ordered CdTe<sub>0.75</sub>Se<sub>0.25</sub> in R3m, selenium on the cadmium site, 3a position with (x, y, z) = (0, 0, 0.74); r2SCAN+rVV10 with HSE06 band edges (remark: further charges may be stable); (+/0) donor level above the valence band: 0.16 eV; donor ionization energy (+/0): 1.03 eV
C<sub>6</sub>H<sub>6</sub>IKO<sub>4</sub>S in P2<sub>1</sub>/c; HSE06; calculated single-layer band gap: 4.68 eV
ZnAgPS<sub>4</sub>(100) slab in Pna2<sub>1</sub>, 2 S termination above Zn; r2SCAN; E<sub>surf</sub>: 0.24 J/m²
Ru<sub>2</sub>Lu<sub>5</sub>O<sub>12</sub>(11-2) slab in C2/m, O termination above RuO<sub>4</sub>; r2SCAN; magnetic moment within the atomic spheres of the uppermost Ru atoms: 0.90 μB
MgZn3S4 in I-42m, Mg on Zn's site, site 4d at 0 0.5 0.25, in the growth that favours it most; r2SCAN with HSE06 band edges; E<sub>form</sub> at the VBM (q = +2): 1.06 eV; E<sub>form</sub> at the VBM (q = 0): 0.07 eV
TaTiBiO<sub>6</sub>(10-10) slab in P-31c, half a layer of Bi<sub>2</sub>O<sub>4</sub> termination above TiTa, from the bulk band edges; r2SCAN; electron affinity (EA): 3.40 eV
WCa<sub>3</sub>O<sub>6</sub> in P2<sub>1</sub>/c, fluorine at the oxygen position, Wyck. 4e, frac. coords 0.26 0.73 0.43, defect's lowest-energy growth limit; r2SCAN with HSE06 band edges (remark: further charges may be stable); E<sub>form</sub> at the VBM (q = +1): -3.02 eV; E<sub>form</sub> at the VBM (q = 0): 0.85 eV
Ca<sub>4</sub>P<sub>6</sub>O<sub>19</sub> in P-1, chlorine at the oxygen position, Wyckoff site 2i, x = 0.18, y = 0.97, z = 0.44; HSE06; (+/−) transition level above the valence band: 4.68 eV; (+/−) transition level below the conduction band: 2.76 eV
HfSi(001) slab in Cmcm, HfSi termination above HfSi; r2SCAN; E<sub>surf</sub>: 1.93 J/m²
cubic ZnIn2S4 in Fd-3m, Sn on In's site, in the growth that favours it most; r2SCAN with HSE06 band edges (remark: further charges may be stable); E<sub>form</sub> at the VBM (q = +1): -1.35 eV; E<sub>form</sub> at the VBM (q = -1): 2.93 eV
Cu2MgSiTe4 in I-42m, (110) surface, ending in half a plane of Cu over Te, from the bulk band edges; r2SCAN+rVV10; electron affinity (EA): 4.22 eV
HfCrCuS<sub>4</sub>(001) slab in Imma, Hf<sub>2</sub>S<sub>4</sub> termination above Cu, from the bulk band edges; r2SCAN; electron affinity (EA): 4.91 eV
InCuRhCa<sub>2</sub>(110) slab in Imm2, In termination above Ca; r2SCAN; work function: 3.59 eV
Na5Pr4Si4O16F in I-4, Cl on O's site, site 8g at 0.11 0.38 0.03; HSE06 (remark: 4f levels left out); (+/−) transition level above the valence band: 5.10 eV; (+/−) transition level below the conduction band: 1.14 eV
GaCa<sub>4</sub>N in Cmcm; r2SCAN+rVV10; magnetic moment per atom: 0.04 μB/atom
Fe<sub>2</sub>Zr<sub>2</sub>Hf<sub>3</sub>(001) slab in C2/m, Hf termination above Fe; r2SCAN; direction-averaged surface stress (tensile positive): 0.4 N/m